DFT results

N substituting for the Si atom at a dangling-bond site (three Si back bonds) near the HfO2/Si(001) interface, interface 1 (HfO2 on the upper Si(001) face), 0.6 Å into the Si | hybrid DFT (HSE06) (remark: one site in one model; one charge is only metastable; this method missed its lab check) | thermodynamic charge-state transition energy (0/-1) from the top of the silicon valence band 1.38 eV | thermodynamic charge-state transition energy (-1/-2) from the top of the silicon valence band 1.83 eV
wurtzite AlN with B on 8.33% of the cation sites, (0001) film at -1% biaxial strain, one quasi-random Al44B4N48 cell | DFT-LDA (remark: not checked against measurements) | a-axis length 3.015 Å | c-axis lattice constant 4.905 Å
gas-phase oxidative addition Ru(tmm)(CO)2 + CH3CH2I → Ru(C2H5)(tmm)I(CO)2, tmm: trimethylenemethane | r²SCAN-D4//ωB97X-D3(BJ) (remark: the same calculation in ωB97M-V missed its lab check on transition metals' reaction enthalpies; a species has a lower, rearranged form) | enthalpy of reaction at 298 K -41.4 kJ/mol
CaAu2Ge2 in I4/mmm, tetragonal, after r2SCAN structural relaxation | hybrid DFT (HSE06) | specific Sharvin conductance, (001) plane 0.625 ×10¹⁵ S/m² | specific Sharvin conductance, (100) plane 0.471 ×10¹⁵ S/m² | specific Sharvin conductance, (110) plane 0.458 ×10¹⁵ S/m² | specific Sharvin conductance, (101) plane 0.495 ×10¹⁵ S/m² | specific Sharvin conductance, (111) plane 0.474 ×10¹⁵ S/m²